DFT-r2SCAN run on Sc4FeCo in P4/mmm, #123 finished: elastic tensor component C11 = 136 GPa, elastic tensor component C12 = 38.5 GPa, elastic tensor component C13 = 43.8 GPa, elastic tensor component C33 = 103 GPa, elastic tensor component C44 = 41.4 GPa, elastic tensor component C66 = 35.1 GPa
DFT-r2SCAN run on Ba3CaIr2O9 in P-3m1, #164 finished: elastic tensor component C11 = 244 GPa, elastic tensor component C12 = 90.2 GPa, elastic tensor component C13 = 95.9 GPa, elastic tensor component C33 = 224 GPa, elastic tensor component C44 = 86.4 GPa, elastic tensor component C14 = -13.7 GPa
DFT-r2SCAN run on SrAg2RuF8 in P2/m, #10 finished: elastic tensor component C44 = 15.3 GPa, elastic tensor component C55 = 14.4 GPa, elastic tensor component C66 = 20.3 GPa, elastic tensor component C15 = -9.5 GPa, elastic tensor component C25 = -4.8 GPa, elastic tensor component C35 = -11.5 GPa
r²SCAN+U run on MgNiGe2O6 in C2/c, #15 finished: elastic tensor component C11 = 238 GPa, elastic tensor component C12 = 89.1 GPa, elastic tensor component C13 = 85.9 GPa, elastic tensor component C22 = 214 GPa, elastic tensor component C23 = 103 GPa, elastic tensor component C33 = 272 GPa
DFT-r2SCAN run on CaPd6Ge4 in P-6m2 finished: elastic tensor component C11 = 203 GPa, elastic tensor component C12 = 117 GPa, elastic tensor component C13 = 117 GPa, elastic tensor component C33 = 177 GPa, elastic tensor component C44 = 54.9 GPa
DFT-r2SCAN run on TlH3As4O12 in P1, #1 finished: elastic tensor component C24 = -7.9 GPa, elastic tensor component C25 = 0.4 GPa, elastic tensor component C26 = -3.6 GPa, elastic tensor component C34 = -3.7 GPa, elastic tensor component C35 = -10.6 GPa, elastic tensor component C36 = 5.9 GPa
DFT-r2SCAN run on Y4Zr3O12 in P-1, #2 finished: elastic tensor component C45 = -2.2 GPa, elastic tensor component C46 = 3.0 GPa, elastic tensor component C56 = 6.1 GPa
DFT-r2SCAN run on Pt2AuZn8 in Immm, #71 finished: elastic tensor component C11 = 182 GPa, elastic tensor component C12 = 120 GPa, elastic tensor component C13 = 123 GPa, elastic tensor component C22 = 114 GPa, elastic tensor component C23 = 114 GPa, elastic tensor component C33 = 145 GPa
r²SCAN+rVV10 run on InIrF6 in C2/m finished: elastic tensor component C46 = 6.9 GPa
r²SCAN+U run on La2FePtO6 in P-1, #2 finished: elastic tensor component C45 = 2.5 GPa, elastic tensor component C46 = 3.7 GPa, elastic tensor component C56 = -4.5 GPa
DFT-r2SCAN run on Mg5Sn2 in Ibam, #72 finished: elastic tensor component C11 = 70.4 GPa, elastic tensor component C12 = 33.2 GPa, elastic tensor component C13 = 40.8 GPa, elastic tensor component C22 = 67.9 GPa, elastic tensor component C23 = 32.8 GPa, elastic tensor component C33 = 67.4 GPa
r²SCAN+rVV10 run on Zr3AsTe3 in P21/m finished: elastic tensor component C11 = 115 GPa, elastic tensor component C12 = 55.4 GPa, elastic tensor component C13 = 17.9 GPa, elastic tensor component C22 = 115 GPa, elastic tensor component C23 = 13.0 GPa, elastic tensor component C33 = 150 GPa
DFT-r2SCAN run on La4CoNi in P21/m finished: elastic tensor component C44 = 3.7 GPa, elastic tensor component C55 = 16.8 GPa, elastic tensor component C66 = 16.6 GPa, elastic tensor component C15 = -2.4 GPa, elastic tensor component C25 = 1.9 GPa, elastic tensor component C35 = -3.5 GPa
DFT-r2SCAN run on Ti3VNi2 in Pmma, #51 finished: elastic tensor component C11 = 210 GPa, elastic tensor component C12 = 117 GPa, elastic tensor component C13 = 114 GPa, elastic tensor component C22 = 219 GPa, elastic tensor component C23 = 104 GPa, elastic tensor component C33 = 216 GPa
DFT-r2SCAN run on CaCuAu in C2/m, #12 finished: elastic tensor component C11 = 93.7 GPa, elastic tensor component C12 = 57.9 GPa, elastic tensor component C13 = 52.7 GPa, elastic tensor component C22 = 119 GPa, elastic tensor component C23 = 60.6 GPa, elastic tensor component C33 = 111 GPa
DFT-r2SCAN run on Sc4Ga3Sn in Imm2, #44 finished: elastic tensor component C11 = 129 GPa, elastic tensor component C12 = 59.2 GPa, elastic tensor component C13 = 43.0 GPa, elastic tensor component C22 = 137 GPa, elastic tensor component C23 = 42.5 GPa, elastic tensor component C33 = 177 GPa
DFT-r2SCAN run on ScHfCoSi2 in C2/m, #12 finished: elastic tensor component C11 = 290 GPa, elastic tensor component C12 = 101 GPa, elastic tensor component C13 = 70.6 GPa, elastic tensor component C22 = 257 GPa, elastic tensor component C23 = 80.2 GPa, elastic tensor component C33 = 293 GPa
DFT-r2SCAN run on Bi4NiS7 in C2/m, #12 finished: elastic tensor component C46 = -1.8 GPa
r²SCAN+rVV10 run on BaSrAg2Bi2 in P-3m1, #164 finished: elastic tensor component C11 = 102 GPa, elastic tensor component C12 = 37.4 GPa, elastic tensor component C13 = 21.1 GPa, elastic tensor component C33 = 47.9 GPa, elastic tensor component C44 = 25.0 GPa, elastic tensor component C14 = 4.9 GPa
DFT-r2SCAN run on Ca2Ag3Ga in Cm, #8 finished: elastic tensor component C44 = 16.1 GPa, elastic tensor component C55 = 18.3 GPa, elastic tensor component C66 = 20.6 GPa, elastic tensor component C15 = 3.4 GPa, elastic tensor component C25 = 9.9 GPa, elastic tensor component C35 = 3.9 GPa
DFT-r2SCAN run on SrCaB12 in P4/mmm, #123 finished: elastic tensor component C11 = 444 GPa, elastic tensor component C12 = 9.6 GPa, elastic tensor component C13 = 9.5 GPa, elastic tensor component C33 = 444 GPa, elastic tensor component C44 = 60.9 GPa, elastic tensor component C66 = 63.7 GPa
DFT-r2SCAN run on Y2MgPd in P4/mmm finished: elastic tensor component C11 = 110 GPa, elastic tensor component C12 = 46.2 GPa, elastic tensor component C13 = 45.8 GPa, elastic tensor component C33 = 60.2 GPa, elastic tensor component C44 = 30.9 GPa, elastic tensor component C66 = 33.5 GPa
DFT-r2SCAN run on Ti3NiO in Cmcm, #63 finished: elastic tensor component C11 = 327 GPa, elastic tensor component C12 = 135 GPa, elastic tensor component C13 = 113 GPa, elastic tensor component C22 = 292 GPa, elastic tensor component C23 = 119 GPa, elastic tensor component C33 = 345 GPa
DFT-r2SCAN run on Ba2Mg16Al in R3m, #160 finished: elastic tensor component C11 = 67.2 GPa, elastic tensor component C12 = 19.1 GPa, elastic tensor component C13 = 12.6 GPa, elastic tensor component C33 = 77.8 GPa, elastic tensor component C44 = 23.6 GPa, elastic tensor component C14 = -0.6 GPa